DFT results

AuMgP (P4/nmm, tetragonal)
functional: DFT (r2SCAN)
E_f: -0.26 eV/atom

IrLaGeN (P4/nmm, tetragonal)
functional: PET-OMat-S (machine-learned potential)
lowest optical-branch frequency at the BZ center (negative for an imaginary mode): 61.70 cm⁻¹

Al5PtWTi (Pmm2, orthorhombic)
functional: DFT (r2SCAN)
volume: 15.1 Å^3/atom

Al2ZnNiIr2Ta3 (Amm2, orthorhombic)
functional: MS-B86bl
remark: doubtful: the cell isn't fully relaxed
DOS within ~0.2 eV of EF: 0.336 states/eV per atom

Y4CSeS2 (P2/m, monoclinic)
functional: LAK
DOS within ~0.2 eV of EF: 0.273 states/eV per atom

beryllium monosulfide (BeS) (P42/mnm, tetragonal)
functional: PET-MAD-S 1.6 (machine-learned potential)
volume: 15.0 Å^3/atom

TiZrHfBa3O9 (P3m1, trigonal)
functional: hybrid DFT (HSE06)
volume: 13.9 Å^3/atom

Be3HgS4 (P-43m)
functional: DFT-PBEsol
mean electronic dielectric constant ε∞: 6.462
direction-averaged lattice contribution to the thermal conductivity at room temperature: 10.14 W m-1 K-1
average lattice thermal conductivity of the isotopically pure crystal at room temperature: 10.29 W m-1 K-1
direction-averaged n(0): 2.542
optical birefringence (extraordinary minus ordinary): 0.000